Computed values

TaNbSiC3 [No. 156]
functional: PET-OMat-S (machine-learned potential)
mean atomic volume: 13.1 Å3/atom